Q: What does harmonic transition-state theory on RPBE//rev-vdW-DF2 give for the surface reaction Al(N(CH3)3)(ads) → Al(ads) + N(CH3)3(ads) on RuAl(100) with Al termination (remark: only an estimate, as no saddle converged)?
A: The log10(k_f/s⁻¹) at 200 °C is 9.9, the log10(k_f/s⁻¹) at 300 °C is 10.4 and the log10(k_f/s⁻¹) at 400 °C is 10.8.

Task: estimate the harmonic transition-state theory on RPBE//rev-vdW-DF2 result for ring opening of adsorbed cyclo[CCCHCHCH] to CCHCHCHC* on Rh(211).
Answer: log10(k_f/s⁻¹) at 200 °C 9.9, log10(k_f/s⁻¹) at 300 °C 10.5, log10(k_f/s⁻¹) at 400 °C 10.9 and log10(k_−1/s⁻¹), reverse step, T = 300 °C 1.0

Task: estimate the harmonic transition-state theory on rev-vdW-DF2 result for splitting of Ti(NH)F3* into TiF3* + NH* on the mixed nitrogen/titanium-terminated TiN(100) surface (remark: this method missed its lab check on barriers).
Answer: log10(k_f/s⁻¹) at 200 °C -14.3, log10(k_f/s⁻¹) at 300 °C -9.4, log10(k_f/s⁻¹) at 400 °C -5.9 and log₁₀(k_−1/s⁻¹), reverse step, per site with θ = 1 for each reacting adsorbate, T = 300 °C 7.6

Task: estimate the harmonic transition-state theory on r2SCAN+rVV10//rev-vdW-DF2 result for the H2O(a) + O(a) → 2 OH(a) step at the molybdenum (110) surface (remark: the same calculation in rev-vdW-DF2 missed its lab check on barriers; a lower minimum lies just before the saddle).
Answer: log₁₀(k_1/s⁻¹), forward step, per site with θ = 1 for each adsorbed reactant, T = 200 °C 10.6, log₁₀(k_1/s⁻¹), forward step, per site with θ = 1 for each adsorbed reactant, T = 300 °C 10.8 and log₁₀(k_1/s⁻¹), forward step, per site with θ = 1 for each adsorbed reactant, T = 400 °C 10.9

Q: What does harmonic transition-state theory on rev-vdW-DF2 give for surface decomposition of SiHN(CH3)2* to SiN(CH3)2* + H* on the Si termination of NiSi2(111) (remark: this method missed its lab check on barriers)?
A: The log10(k_f/s⁻¹) at 200 °C is 8.8, the log10(k_f/s⁻¹) at 300 °C is 9.6, the log10(k_f/s⁻¹) at 400 °C is 10.1 and the log₁₀(k_−1/s⁻¹), reverse step, per site with θ = 1 for each reacting adsorbate, T = 300 °C is 8.1.

Q: What does harmonic transition-state theory on rev-vdW-DF2 give for the reaction CNH* → NH* + C* on N-terminated ε-TaN(10-11) (remark: this method missed its lab check on barriers)?
A: The log10(k_f/s⁻¹) at 200 °C is -1.7, the log10(k_f/s⁻¹) at 300 °C is 0.9, the log10(k_f/s⁻¹) at 400 °C is 2.8 and the log₁₀(k_−1/s⁻¹), reverse step, per site with θ = 1 for each reacting adsorbate, T = 300 °C is -3.9.

Task: estimate the harmonic transition-state theory on RPBE//rev-vdW-DF2 result for the elementary step *SiH3OC(CH3)(CHC(CH3)(O)) → *acac + *SiH3 over IrSi(011) (Si-terminated, cell with b < a < c) (acac: acetylacetonate) (remark: a lower, chelated state may have been missed; the path may rise further; it probably has a faster way to split; only an estimate, as no saddle converged; further bonds break past the saddle).
Answer: log10(k_f/s⁻¹) at 200 °C 4.4, log10(k_f/s⁻¹) at 300 °C 6.0 and log10(k_f/s⁻¹) at 400 °C 7.2

Task: estimate the harmonic transition-state theory on r2SCAN+rVV10//rev-vdW-DF2 result for the reaction CH2CHCCH2O* + O* → CHCHCCH2O* + OH* on the Ru(10-15) surface (remark: the same calculation in rev-vdW-DF2 missed its lab check on barriers).
Answer: log₁₀(k_1/s⁻¹), forward step, per site with θ = 1 for each adsorbed reactant, T = 200 °C -1.6, log₁₀(k_1/s⁻¹), forward step, per site with θ = 1 for each adsorbed reactant, T = 300 °C 0.9, log₁₀(k_1/s⁻¹), forward step, per site with θ = 1 for each adsorbed reactant, T = 400 °C 2.7 and log₁₀(k_−1/s⁻¹), reverse step, per site with θ = 1 for each reacting adsorbate, T = 300 °C 0.6